Calculated properties

crystal, system, functional, theoretical band gap Eg [eV], measured
2H-aluminum nitride, shear strain of +2.25% between the [0001] and [11-20] directions, DFT-PBEsol, 4.1, "unstrained AlN (wurtzite, P63mc): band gap 6.2 eV (298 K)"